r²SCAN run on Pt (space group No. 225), S bound to a monovacancy, nearest neighbors of S: 8 Pt (remark: not checked against measurements; run without spin, though r2SCAN would give the crystal moments; the small cell strains the interstitial, raising its energy) finished: binding energy of interstitial S to the vacancy (positive if they attract, without zero-point energy) = 1.90 eV, binding energy of interstitial S to the vacancy (positive if they attract, with zero-point energy) = 1.94 eV
r2SCAN+rVV10 on rescaled r2SCAN geometries run on TiAlN2 (space group I41/amd), S trapped at a vacancy of Ti, S next to 2 N, one Al atom moved from its own site to a site of Ti (remark: not checked against measurements; the small cell strains the interstitial, raising its energy; the lone vacancy reconstructs, with one Al atom moved from its own site to a site of Ti) finished: binding energy of interstitial S to the vacancy (positive if they attract, without zero-point energy) = 1.49 eV, binding energy of interstitial S to the vacancy (positive if they attract, with zero-point energy from r2SCAN) = 1.49 eV